Relaxed structures from a DFT study of the reaction As-As + HCl → As-Cl + H-As of one molecule with one As-As bond in amorphous As2Se3

They can include metastable forms, forms that only their symmetry keeps from distorting, and reference structures, such as a clean host or a free molecule. Many lattices were held, and may come from another functional. Learned potentials proposed many of the starting structures, and made any amorphous part.

A cell of the film with the gas or its products, at a minimum along the reaction's path (42 As, 1 Cl, 1 H and 63 Se atoms), relaxed in r2SCAN+rVV10:
107
Lattice="14.9012 -0.2211 -0.0206 -0.2177 14.3998 -0.0265 -0.032 -0.0269 14.0221" pbc="T T T"
Se 13.224 8.599 0
As 11.04 9.697 0.201
Se 1.732 12.044 0.247
As 12.341 3.53 0.367
As 5.703 6.103 0.474
As 4.627 1.242 0.721
As 2.064 4.191 0.904
As 1.104 0.586 1.094
As 9.459 5.333 1.177
Se 1.262 6.451 1.437
Se 13.587 11.936 1.827
Se 6.379 10.679 1.86
Se 0.525 2.812 2.089
Se 4.093 3.778 2.282
Se 9.587 7.479 2.315
Se 8.367 2.588 2.445
As 4.015 10.466 2.397
As 8.719 12.608 2.439
Se 10.84 13.854 2.676
Se 3.509 0.06 2.782
As 7.251 7.467 2.881
As -0.137 10.283 2.878
As 6.697 0.996 3.041
Se 12.662 8.944 3.147
Se 4.103 8.284 3.435
As 10.583 2.753 3.481
As 13.244 6.608 3.544
Se 0.749 6.917 3.691
Se 9.366 10.682 3.795
As 7.153 9.744 3.938
As 3.395 2.122 3.978
Se 7.425 13.568 4.221
Se 14.802 0.17 4.297
Se 13.584 3.538 4.493
Se 3.877 11.506 4.58
Se 10.853 0.665 4.704
As 7.39 5.98 4.93
Se 5.619 1.976 4.971
Se 0.189 11.361 5.022
As 13.221 12.678 4.973
Se 10.076 4.268 5.265
As 4.274 9.365 5.641
Se 5.131 6.242 5.677
As 13.823 1.608 5.911
Se 12.839 6.734 5.918
Se 8.734 7.601 6.218
As 12.297 4.442 6.295
Se 1.999 9.112 6.444
Se 11.907 9.908 6.611
Se 1.129 2.383 6.906
As 8.53 0.951 7.041
As 4.983 4.226 7.086
Se 2.041 5.523 7.114
Se 2.329 13.49 7.068
Se 13.136 13.282 7.325
Se 9.068 13.054 7.391
Se 7.351 3.946 7.538
Se 5.62 11.718 7.645
As 13.615 10.955 7.967
Se 10.357 2.101 8.134
As 7.301 8.146 8.066
As 2.225 7.637 8.342
As 0.492 4.169 8.391
As 10.983 9.087 8.683
As 1.254 0.192 8.795
Se 8.693 9.983 8.769
As 3.876 12.821 8.803
Se 6.929 0.752 8.87
Se -0.097 7.878 8.929
As 7.354 12.824 9.031
Se 4.679 5.14 9.291
Cl 11.306 5.632 9.314
H 10.06 6.069 9.511
Se 3.075 1.609 9.648
As 2.551 10.902 9.634
As 6.953 4.604 9.853
Se 12.18 10.768 9.928
Se 8.015 6.806 9.968
As 10.296 0.744 10.147
Se 0.84 12.449 10.327
Se 1.56 3.229 10.384
Se 12.631 0.347 10.554
As 12.732 2.796 10.643
As 0.388 8.761 11.152
As 10.364 2.892 11.463
Se 4.018 10.837 11.59
As 4.057 7.494 11.755
Se 13.251 7.543 11.902
As 9.31 11.994 11.853
As 6.424 -0.093 12.045
Se 1.713 6.936 12.043
Se 10.017 8.743 12.239
Se 4.606 5.228 12.431
As 2.974 12.896 12.445
Se 13.938 3.444 12.606
Se 8.124 10.049 12.725
Se 6.24 2.107 12.762
Se 8.329 13.837 13.072
Se 14.173 0.008 13.446
Se 2.558 1.419 13.411
Se 7.799 5.654 13.453
Se 11.118 12.049 13.484
As 14.266 12.021 13.497
Se 10.742 1.885 13.598
Se 11.213 5.53 13.615
Se 4.984 8.34 13.83
Se 4.949 13.21 13.95

A cell of the film after the reaction (42 As, 1 Cl, 1 H and 63 Se atoms), relaxed in r2SCAN+rVV10:
107
Lattice="14.9012 -0.2211 -0.0206 -0.2177 14.3998 -0.0265 -0.032 -0.0269 14.0221" pbc="T T T"
Se 13.22 8.643 -0.017
As 11.017 9.719 0.161
Se 1.63 12.055 0.183
As 12.186 3.499 0.476
As 5.627 6.108 0.47
As 4.566 1.23 0.669
As 2.048 4.23 0.89
As 1.029 0.604 0.983
As 9.332 5.383 1.279
Se 1.282 6.506 1.43
Se 13.492 11.979 1.763
Se 6.359 10.803 1.851
Se 0.483 2.832 2.039
Se 4.067 3.755 2.255
Se 9.507 7.58 2.279
As 3.998 10.604 2.4
Se 8.214 2.629 2.586
As 8.7 12.696 2.563
Se 3.35 0.024 2.7
As 7.164 7.568 2.818
As 14.71 10.118 2.783
Se 10.828 13.927 2.871
As 6.601 0.944 3.142
Se 12.624 8.979 3.125
Se 4.051 8.393 3.387
As 10.475 2.786 3.529
As 13.247 6.664 3.558
Se 0.754 7.008 3.668
Se 9.33 10.709 3.823
As 3.251 2.091 3.884
As 7.096 9.812 3.928
Se 14.652 0.188 4.178
Se 7.399 13.589 4.37
Se 13.595 3.562 4.521
Se 3.908 11.576 4.612
As 7.356 6.046 4.824
Se 10.788 0.778 4.869
Se 0.217 11.411 4.931
Se 5.402 1.862 5.023
As 13.192 12.665 4.973
Se 10.111 4.501 5.172
Se 5.065 6.211 5.492
As 4.265 9.398 5.621
As 13.883 1.617 5.905
Se 12.934 6.772 5.952
Se 8.636 7.735 6.083
As 12.287 4.503 6.292
Se 1.983 9.173 6.432
Se 11.971 9.91 6.551
Se 1.28 2.315 6.73
Se 2.069 5.6 6.935
As 4.908 4.287 7.025
Se 2.434 13.431 7.005
As 8.498 0.943 7.163
Se 7.283 3.867 7.322
Se 13.233 13.277 7.322
Se 9.208 13.117 7.566
Se 5.721 11.656 7.655
As 13.684 10.923 7.924
Se 10.209 2.367 8.11
As 7.414 8.044 8.144
As 0.627 4.118 8.171
As 2.219 7.64 8.28
As 11.094 8.989 8.611
As 1.367 0.182 8.693
Se 8.832 9.896 8.76
As 3.945 12.755 8.768
Se -0.1 7.829 8.905
Se 6.937 0.684 9.024
As 7.417 12.775 9.103
Se 4.856 5.347 9.189
Se 3.205 1.586 9.55
As 7.092 4.562 9.649
As 2.575 10.861 9.592
Se 8.444 6.559 9.724
Se 12.258 10.682 9.88
Se 13.226 1.719 9.971
Cl 11.902 5.073 10.031
As 10.901 1.154 10.072
Se 1.756 3.312 10.203
Se 0.875 12.441 10.23
As 13.74 3.981 10.657
As 0.385 8.773 11.111
H 8.668 2.026 11.569
As 9.946 2.871 11.582
Se 3.981 10.83 11.593
As 4.045 7.521 11.747
As 9.259 11.991 11.794
Se 13.247 7.579 11.896
Se 1.7 6.97 12.046
As 6.119 14.224 12.003
Se 10.027 8.72 12.209
Se 4.602 5.253 12.389
As 2.902 12.89 12.396
Se 6.088 2.049 12.697
Se 8.114 10.01 12.653
Se 14.029 3.783 13.029
Se 8.226 13.747 13.084
Se 14.123 0.021 13.258
Se 2.522 1.443 13.343
As 14.164 12.05 13.415
Se 11.057 12.07 13.433
Se 7.737 5.664 13.489
Se 10.682 1.808 13.592
Se 11.149 5.539 13.8
Se 4.96 8.358 13.831
Se 4.853 13.188 13.933

A cell of the film after the reaction (42 As, 1 Cl, 1 H and 63 Se atoms), relaxed in r2SCAN+rVV10:
107
Lattice="14.4986 0.0658 0.3982 0.066 14.5726 -0.5141 0.3982 -0.5143 14.3585" pbc="T T T"
Se 4.383 5.474 0.2
As 11.713 3.41 0.283
As 0.866 13.751 0.337
Se 12.777 7.114 0.514
Se 8.545 13.555 0.533
Se 7.712 3.211 0.738
As 0.18 5.684 0.698
Se 0.274 11.509 1.171
Se 3.105 14.019 1.173
As 8.389 8.678 1.286
Se 10.952 1.438 1.423
Se 2.653 3.247 1.378
Se 10.234 10.277 1.383
Se 13.752 3.525 1.595
Se 4.013 10.237 1.656
As 4.891 4.269 2.214
As 6.955 12.848 2.225
Cl 10.456 5.65 2.421
Se 1.237 8.428 2.413
As 3.607 7.951 2.532
As 9.129 2.442 2.592
H 8.481 1.066 2.756
Se 6.998 5.819 3.022
Se 0.121 6.443 3.002
Se 11.624 13.219 3.027
Se 5.762 0.379 3.122
Se 7.506 9.504 3.452
As 1.829 3.67 3.582
As 13.853 12.429 3.635
As 5.136 10.666 3.688
As 1.963 -0.068 3.769
Se 3.634 5.267 4.048
Se 8.156 13.136 4.31
As 9.619 5.023 4.438
Se 3.339 13.028 4.628
Se 12.986 10.432 4.667
As 10.829 11.603 4.656
Se 3.04 1.839 4.776
As 7.092 7.414 4.755
Se 4.036 8.845 4.79
Se 11.875 4.193 4.993
Se 9.493 7.284 5.314
As 6.353 0.141 5.522
Se 13.615 1.291 5.46
Se 7.358 2.317 5.57
As 1.546 11.707 5.585
As 11.412 2.094 6.052
Se 10.902 13.149 6.548
Se 0.444 4.405 6.627
Se 7.78 10.433 6.588
As 2.803 4.278 7.108
Se 2.963 6.681 7.178
As 6.1 11.993 7.204
Se 0.671 13.364 7.167
Se 2.999 10.792 7.278
Se 8.413 4.793 7.465
Se 14.385 8.532 7.545
As 14.445 2.162 7.579
Se 11.791 6.286 7.688
Se 10.887 9.719 7.829
As 8.165 2.413 7.854
Se 7.615 13.817 7.867
As 12.088 11.814 8.148
Se 3.848 0.002 8.222
Se 12.178 2.383 8.374
As 7.879 8.984 8.55
As 1.081 6.997 8.64
As 2.496 12.804 8.645
Se 5.461 8.778 8.877
As 12.429 8.225 8.961
Se 6.133 2.581 9.129
As 10.239 5.105 9.099
Se 2.862 3.903 9.519
As 5.629 11.06 9.56
As 5.768 0.256 9.715
Se 11.046 12.898 10.034
As 0.782 2.953 10.103
Se 2.161 8.591 10.115
Se 7.911 10.733 10.219
Se 14.222 10.97 10.377
Se 9.25 6.898 10.46
Se 1.434 0.729 10.839
Se 4.871 5.833 11.006
As 13.206 13.065 11.141
As 4.048 13.572 11.586
Se 8.581 3.802 11.737
Se 12.048 4.969 11.689
As 2.847 6.921 11.749
Se 8.22 0.284 12.185
As 6.129 7.549 12.183
Se 1.187 3.781 12.351
Se 12.028 8.677 12.362
As 9.866 5.708 12.484
As 13.483 6.744 12.504
Se 1.941 12.611 12.463
As 13.963 10.12 12.646
Se 12.913 1.444 12.847
Se 5.858 12.472 12.77
Se 4.073 8.628 12.933
Se 4.527 1.162 12.964
As 0.737 1.499 13.09
As 9.453 2.107 13.194
Se 12.819 12.137 13.362
As 9.638 10.938 13.885
As 6.556 0.114 13.956
Se 6.758 6.292 14.172
Se 7.599 9.627 14.166

A cell of the film with the gas or its products, at a minimum along the reaction's path (42 As, 1 Cl, 1 H and 63 Se atoms), relaxed in r2SCAN+rVV10:
107
Lattice="14.9012 -0.2211 -0.0206 -0.2177 14.3998 -0.0265 -0.032 -0.0269 14.0221" pbc="T T T"
As 10.96 9.586 0.197
Se 1.675 12.15 0.207
As 5.65 6.092 0.399
As 12.312 3.571 0.544
As 4.606 1.289 0.677
As 2.082 4.268 0.908
As 1.125 0.657 1.118
As 9.279 5.328 1.275
Se 1.296 6.528 1.446
Se 6.278 10.774 1.841
Se 13.617 11.998 1.845
Se 0.551 2.89 2.118
Se 8.339 2.318 2.3
Se 4.112 3.816 2.265
Se 9.388 7.501 2.323
As 3.932 10.603 2.437
As 8.687 12.611 2.505
Se 3.335 0.11 2.77
As 7.028 7.536 2.782
As -0.116 10.307 2.819
Se 10.831 13.8 2.83
Se 12.659 8.985 3.006
As 6.626 0.841 3.05
As 10.499 2.639 3.424
As 13.192 6.633 3.419
Se 3.984 8.389 3.422
Se 0.687 6.927 3.686
Se 9.279 10.618 3.779
As 7.028 9.775 3.908
As 3.351 2.182 3.955
Se 14.692 0.197 4.307
Se 7.402 13.502 4.323
Se 13.485 3.511 4.561
Se 3.876 11.579 4.649
As 7.149 5.956 4.745
Se 10.766 0.666 4.817
Se 5.566 1.916 4.933
Se 9.944 4.377 4.982
Se 0.209 11.356 4.968
As 13.198 12.641 4.967
Se 4.915 6.212 5.553
As 4.235 9.395 5.653
Se 12.721 6.774 5.777
As 13.738 1.583 5.989
Se 8.516 7.551 6.02
As 12.072 4.522 6.195
Se 11.864 9.879 6.341
Se 1.965 9.135 6.46
Se 1.072 2.336 6.897
As 4.802 4.214 6.998
Se 1.946 5.514 7.02
Se 2.376 13.493 7.076
As 8.433 0.977 7.159
Se 7.188 3.875 7.308
Se 13.159 13.163 7.321
Se 5.738 11.825 7.622
Se 9.228 13.2 7.639
As 13.542 10.761 7.827
Se 10.149 2.473 7.965
As 7.224 7.986 8.012
As 0.429 4.146 8.341
As 2.197 7.578 8.295
As 10.888 8.777 8.277
Se 8.706 9.803 8.576
As 1.244 0.105 8.81
As 3.941 12.831 8.799
Se -0.124 7.821 8.874
Se 6.96 0.759 9.094
As 7.417 12.841 9.15
Se 4.686 5.154 9.205
As 6.976 4.517 9.65
As 2.681 10.855 9.611
Se 3.009 1.606 9.666
Se 8.182 6.603 9.736
Se 12.05 10.321 9.696
Se 13.123 1.955 9.861
As 10.763 1.42 10.035
Se 0.896 12.318 10.259
Se 1.542 3.297 10.352
Cl 12.547 13.219 10.596
As 12.806 4.135 10.879
As 0.327 8.737 11.087
As 10.42 3.469 11.471
H 13.152 13.965 11.532
Se 4.063 10.882 11.629
As 4.01 7.496 11.703
Se 13.188 7.534 11.852
As 9.341 12.009 11.897
Se 1.661 6.942 12.02
As 6.416 -0.091 12.069
Se 9.969 8.764 12.159
Se 4.577 5.231 12.333
As 2.95 12.933 12.391
Se 8.066 10.061 12.632
Se 6.209 2.121 12.824
Se 14.006 3.759 12.92
Se 8.335 13.887 13.053
Se 2.527 1.477 13.386
Se 10.807 2.081 13.372
Se 7.769 5.673 13.42
Se 14.027 0.073 13.496
As 14.182 12.089 13.505
Se 11.007 11.984 13.68
Se 4.936 8.33 13.785
Se 4.898 13.246 13.947
Se 11.232 5.645 13.991
Se 13.169 8.584 13.973

A cell of the film with the gas or its products, at a minimum along the reaction's path (42 As, 1 Cl, 1 H and 63 Se atoms), relaxed in r2SCAN+rVV10:
107
Lattice="14.9012 -0.2211 -0.0206 -0.2177 14.3998 -0.0265 -0.032 -0.0269 14.0221" pbc="T T T"
As 11.188 9.697 0.125
Se 1.533 12.149 0.284
Se 11.658 5.842 0.376
As 12.271 3.479 0.47
As 5.891 6.041 0.461
As 4.488 1.276 0.663
As 2.04 4.292 0.806
As 0.953 0.714 1.013
As 9.521 5.471 1.402
Se 1.277 6.545 1.398
Se 13.357 11.649 1.722
Se 6.346 10.783 1.863
Se 0.468 2.968 2.013
Se 4.066 3.826 2.167
Se 8.429 2.546 2.373
Se 9.559 7.632 2.456
As 3.998 10.623 2.484
As 8.768 12.589 2.483
Se 3.361 0.136 2.733
As 14.728 9.846 2.708
Se 10.874 13.856 2.774
As 6.679 1.026 2.914
As 7.198 7.565 2.868
Se 12.663 8.757 3.246
Se 4.054 8.389 3.424
As 10.603 2.695 3.523
As 13.342 6.478 3.664
Se 0.85 6.893 3.692
As 3.355 2.224 3.895
Se 9.323 10.701 3.92
As 7.085 9.813 3.957
Se 14.759 0.086 4.16
Se 7.362 13.612 4.151
Se 13.601 3.413 4.596
Se 4.013 11.561 4.71
Se 10.835 0.632 4.824
Se 5.592 2.025 4.835
Se 0.358 11.254 4.77
As 13.333 12.485 4.818
As 7.37 6.053 4.875
Se 10.163 4.446 5.118
Se 5.082 6.187 5.564
As 4.279 9.35 5.675
As 13.873 1.427 5.918
Se 13.07 6.591 6.066
Se 8.621 7.735 6.16
As 12.28 4.37 6.356
Se 1.994 9.053 6.472
Se 11.835 9.762 6.627
Se 1.229 2.18 6.832
As 8.348 0.921 6.936
As 4.975 4.204 7.027
Se 2.116 5.391 6.97
Se 2.439 13.343 7.104
Se 13.394 13.045 7.18
Se 8.958 13.032 7.296
Se 7.377 3.893 7.365
Se 10.29 2.117 7.853
As 13.649 10.704 7.914
Se 5.651 11.485 7.878
As 7.339 8.035 8.187
As 0.571 4.013 8.252
As 2.29 7.466 8.264
As 10.979 8.96 8.739
As 1.313 0.087 8.754
Se 6.783 0.708 8.781
Se -0.03 7.594 8.906
Se 8.717 9.893 8.873
As 3.888 12.668 8.921
As 11.343 0.305 8.994
As 7.353 12.852 9.069
Se 4.82 5.149 9.238
Se 3.122 1.52 9.627
As 7.092 4.506 9.712
As 2.519 10.769 9.715
Se 13.237 1.556 9.815
Se 8.345 6.571 9.812
Se 12.247 10.661 9.905
Se 1.679 3.244 10.288
Se 0.78 12.328 10.294
H 9.958 3.059 10.478
As 12.853 3.829 10.661
Cl 10.035 0.199 10.801
As 0.473 8.538 11.088
As 10.511 4.063 11.493
As 4.152 7.41 11.797
Se 3.858 10.768 11.755
Se 13.328 7.402 11.924
Se 1.819 6.758 12.035
As 9.045 11.779 12.032
As 6.145 14.195 12.12
Se 10.159 8.652 12.209
Se 4.824 5.165 12.394
As 2.811 12.883 12.454
Se 6.22 2.025 12.771
Se 13.938 3.585 12.767
Se 8.18 9.693 12.972
Se 2.431 1.465 13.312
Se 10.476 2.473 13.26
Se 13.961 0.091 13.434
Se 11.006 12.037 13.439
As 14.119 12.115 13.421
Se 8.095 13.55 13.379
Se 8.045 5.831 13.493
Se 13.441 8.877 13.752
Se 4.976 8.235 13.919
Se 4.741 13.215 13.985

A cell of the film after the reaction (42 As, 1 Cl, 1 H and 63 Se atoms), relaxed in r2SCAN+rVV10:
107
Lattice="14.9012 -0.2211 -0.0206 -0.2177 14.3998 -0.0265 -0.032 -0.0269 14.0221" pbc="T T T"
As 11.188 9.723 0.13
Se 1.534 12.15 0.269
Se 11.648 5.903 0.358
As 12.275 3.548 0.453
As 5.896 6.056 0.47
As 4.491 1.28 0.66
As 2.038 4.294 0.798
As 0.956 0.717 1.002
As 9.531 5.503 1.411
Se 1.27 6.547 1.391
Se 13.357 11.65 1.698
Se 6.343 10.799 1.878
Se 0.47 2.965 2.004
Se 4.063 3.835 2.161
Se 8.406 2.596 2.411
Se 9.554 7.664 2.464
As 3.995 10.635 2.493
As 8.761 12.611 2.495
Se 3.358 0.142 2.73
As 14.73 9.85 2.686
Se 10.869 13.875 2.783
As 6.671 1.048 2.933
As 7.195 7.582 2.885
Se 12.669 8.774 3.26
Se 4.051 8.401 3.432
As 10.594 2.718 3.532
As 13.345 6.492 3.675
Se 0.853 6.897 3.687
As 3.339 2.232 3.887
Se 9.319 10.721 3.928
As 7.082 9.832 3.975
Se 14.751 0.096 4.146
Se 7.362 13.634 4.166
Se 13.599 3.421 4.591
Se 0.382 11.272 4.735
Se 4.011 11.571 4.721
Se 10.83 0.653 4.833
As 13.342 12.483 4.797
Se 5.567 2.03 4.852
As 7.369 6.063 4.888
Se 10.168 4.467 5.132
Se 5.077 6.19 5.568
As 4.258 9.359 5.686
As 13.87 1.433 5.911
Se 13.086 6.593 6.077
Se 8.614 7.748 6.176
As 12.289 4.374 6.362
Se 1.97 9.061 6.473
Se 11.804 9.768 6.631
Se 1.226 2.187 6.828
As 8.341 0.937 6.954
As 4.971 4.216 7.044
Se 2.111 5.399 6.967
Se 2.441 13.35 7.105
Se 13.397 13.04 7.16
Se 8.955 13.044 7.309
Se 7.375 3.906 7.379
Se 10.288 2.127 7.862
As 13.633 10.7 7.902
Se 5.652 11.498 7.88
As 0.566 4.02 8.247
As 7.337 8.027 8.209
As 2.28 7.473 8.262
As 10.965 8.968 8.749
As 1.31 0.089 8.753
Se 6.785 0.717 8.808
Se -0.037 7.586 8.919
Se 8.704 9.897 8.889
As 3.884 12.671 8.924
As 11.355 0.309 8.97
As 7.35 12.859 9.082
Se 4.82 5.181 9.246
Se 3.111 1.527 9.63
As 7.084 4.507 9.728
As 2.515 10.769 9.712
Se 13.254 1.586 9.764
Se 8.353 6.566 9.825
Se 12.241 10.671 9.903
Se 1.673 3.255 10.286
Se 0.777 12.331 10.29
As 12.75 3.811 10.631
Cl 10.089 0.218 10.805
As 0.472 8.538 11.095
As 10.357 3.698 11.295
Se 3.86 10.767 11.749
As 4.153 7.426 11.81
Se 13.329 7.407 11.948
H 10.611 5.059 11.96
Se 1.824 6.761 12.043
As 9.05 11.805 12.03
As 6.146 14.205 12.116
Se 10.156 8.68 12.212
Se 4.831 5.18 12.403
As 2.819 12.886 12.446
Se 13.888 3.583 12.727
Se 6.209 2.037 12.764
Se 8.179 9.725 12.974
Se 2.439 1.468 13.306
Se 10.437 2.497 13.337
Se 13.97 0.103 13.414
Se 11.009 12.059 13.441
As 14.124 12.128 13.397
Se 8.103 13.581 13.371
Se 8.05 5.854 13.506
Se 13.446 8.92 13.747
Se 4.973 8.25 13.935
Se 4.748 13.217 13.98

A cell of the film with the gas or its products, at a minimum along the reaction's path (42 As, 1 Cl, 1 H and 63 Se atoms), relaxed in r2SCAN+rVV10:
107
Lattice="14.5359 -0.3876 0.4641 -0.3827 14.5631 0.4318 0.491 0.4593 14.5734" pbc="T T T"
As 1.526 10.445 0.424
Se 1.24 1.715 0.573
As 2.209 14.264 0.817
As 7.161 1.211 1.006
Se 1.406 8.123 1.132
Se 11.383 6.877 1.386
As 6.458 12.11 1.515
Se 8.717 12.939 1.561
Se 5.753 2.945 1.933
As 5.837 8.685 2.044
Se 3.192 11.066 2.129
As 12.853 5.128 2.216
As 12.682 8.802 2.191
As 9.101 3.87 2.362
Se 1.818 4.959 2.436
Se 7.647 7.14 2.508
As 4.16 5.552 2.639
Se 10.748 10.251 2.563
Se 5.478 14.056 2.568
As 2.075 2.514 2.672
As 12.431 12.05 2.833
Se 8.629 1.549 2.894
Se 11.352 3.526 3.251
Se 6.4 10.601 3.447
Se 4.11 7.817 3.509
Se 11.318 14.034 3.615
As 1.809 11.465 4.041
Se 14.57 1.898 4.381
Se 13.428 8.263 4.409
As 6.944 6.475 4.732
Se 2.986 13.426 4.996
As 11.399 7.179 5.215
Se 8.806 5.048 5.31
As 1.035 3.851 5.486
Se 9.049 11.545 5.527
Se 7.855 8.501 5.69
Se 2.61 9.887 5.684
Cl 14.129 12.966 5.66
Se 9.701 0.575 5.934
Se 12.457 5.109 5.94
Se 6.33 13.716 6.04
As 11.552 14.271 6.026
Se 2.926 2.385 6.067
H 13.908 11.769 6.33
As 11.236 11.819 6.38
Se 0.989 7.03 6.609
As 4.836 11.979 6.724
Se 4.427 5.895 6.902
As 1.8 13.43 7.142
Se 10.402 2.421 7.201
Se 11.114 8.133 7.419
Se 13.823 10.029 7.362
As 7.981 12.594 7.384
Se 8.368 5.418 7.585
As 1.571 10.946 7.578
As 8.737 7.824 7.809
Se 14.28 3.146 7.933
As 13.591 5.473 8.033
Se 5.362 2.096 8.095
Se 6.477 10.8 8.194
As 2.536 6.475 8.334
As 3.094 2.917 8.419
As 5.693 7.182 8.503
Se 3.707 13.054 8.577
Se 3.685 8.585 8.831
Se 11.031 12.091 8.764
Se 1.546 1.139 9.229
As 12.613 10.345 9.452
As 10.246 1.95 9.589
Se 11.253 4.169 9.741
Se 7.32 14.391 9.683
Se 5.446 5.383 10.084
As 6.383 1.618 10.222
Se 8.268 3.156 10.258
As 8.219 10.797 10.289
Se 0.321 4.639 10.728
Se 14.146 11.754 10.774
As 1.74 9.411 10.916
As 0.936 2.348 11.262
Se 8.811 6.514 11.513
Se 6.61 9.47 11.532
Se 3.223 11.307 11.506
As 7.277 12.845 11.517
As 3.808 0.574 11.633
Se 3.228 2.964 11.686
As 12.51 4.288 11.849
Se 10.131 9.937 11.789
Se 12.391 12.926 11.848
As 6.498 6.144 12.097
Se 2.771 7.594 12.06
Se 9.226 13.804 12.54
Se 12.129 2.058 12.617
As 8.479 8.545 12.82
Se 6.628 3.881 12.899
Se 14.548 9.162 13.145
Se 1.542 14.203 13.325
Se 3.982 10.663 13.598
Se 5.117 0.605 13.681
As 0.973 7.601 13.706
As 12.02 11.702 13.944
As 9.51 12.03 14.137
As 4.891 4.081 14.564
Se 10.046 4.177 14.58
Se 13.743 4.235 14.821
Se 5.033 6.507 14.889
As 11.902 2.671 14.981
Se 12.874 13.561 15.227

A cell of the film with the gas or its products, at a minimum along the reaction's path (42 As, 1 Cl, 1 H and 63 Se atoms), relaxed in r2SCAN+rVV10:
107
Lattice="14.5359 -0.3876 0.4641 -0.3827 14.5631 0.4318 0.491 0.4593 14.5734" pbc="T T T"
As 1.441 10.512 0.446
As 11.602 1.942 0.458
As 2.893 0.138 0.636
Se 1.888 2.393 0.692
Se 8.757 13.024 1.07
Se 1.447 8.206 1.222
As 7.261 1.152 1.274
As 6.519 12.118 1.326
Se 11.306 6.475 1.559
As 6.112 8.615 1.818
Se 5.79 2.928 2.03
As 12.503 8.525 2.139
Se 2.903 11.35 2.23
As 12.975 4.876 2.301
Se 10.483 9.9 2.298
As 9.337 3.702 2.523
Se 7.775 6.966 2.458
Cl -0.284 14.275 2.527
As 4.306 5.673 2.597
As 12.1 11.656 2.76
Se 5.704 13.868 2.776
Se 1.963 5.258 2.902
As 2.325 2.843 2.982
Se 8.643 1.488 3.22
Se 6.72 10.539 3.16
Se 11.561 3.191 3.33
Se 4.32 7.99 3.296
Se 10.732 13.437 3.616
H 0.467 14.138 3.651
Se 0.162 2.51 4.043
As 1.377 11.356 4.071
Se 13.229 8.305 4.423
As 6.915 6.406 4.665
Se 1.995 13.574 4.918
Se 8.75 4.984 5.335
As 11.283 7.125 5.291
Se 7.737 8.443 5.704
Se 2.646 10.078 5.688
As 1.161 3.87 5.784
As 11.806 13.772 5.761
Se 12.437 5.105 6.007
Se 8.865 11.4 6.008
Se 10.091 0.156 6.113
Se 2.74 2.124 6.418
As 11.211 11.468 6.487
Se 6.458 14.17 6.46
As 4.65 12.61 6.631
Se 0.948 7.065 6.72
Se 10.508 2.295 6.947
Se 4.369 5.833 6.982
As 1.136 13.307 7.176
Se 13.762 9.819 7.381
Se 11.013 8.044 7.513
Se 8.269 5.345 7.604
As 1.448 10.877 7.588
As 8.617 7.766 7.827
As 7.821 12.632 7.786
Se 5.932 11.092 8.049
Se 14.22 3.188 8.092
As 13.526 5.519 8.117
Se 5.325 2.162 8.322
As 2.491 6.451 8.417
Se 3.201 13.537 8.389
As 5.656 7.122 8.569
As 3.036 2.913 8.668
Se 11.237 12.086 8.806
Se 3.653 8.546 8.897
As 10.501 1.817 9.323
As 12.656 10.222 9.481
Se 1.552 1.182 9.685
Se 11.259 4.063 9.758
Se 6.123 13.961 10.1
Se 5.542 5.348 10.198
Se 8.483 2.783 10.277
As 7.775 10.877 10.29
As 6.315 1.668 10.453
Se 14.32 11.572 10.733
As 1.734 9.377 11.009
Se 14.773 4.369 11.327
Se 8.982 6.57 11.337
Se 9.882 10.068 11.254
Se 6.45 9.237 11.508
As 0.938 2.569 11.618
Se 3.116 11.367 11.586
Se 12.801 12.996 11.815
As 3.819 0.86 11.85
Se 3.244 3.261 11.889
As 12.411 4.212 11.943
As 7.11 12.725 11.907
Se 9.287 13.715 11.979
As 6.737 6.125 12.138
Se 2.86 7.622 12.168
Se 12.185 1.931 12.611
As 8.534 8.572 12.603
Se 7.184 3.973 13.015
Se 14.526 9.016 13.224
Se 3.932 10.776 13.669
As 12.043 11.59 13.658
As 9.553 12.062 13.705
Se 1.679 14.497 13.726
Se 5.34 0.835 13.775
As 1.084 7.552 13.834
As 5.19 3.903 14.461
Se 10.148 3.802 14.724
Se 13.816 4.087 14.826
Se 4.854 6.359 14.782
Se 12.871 13.217 15.175
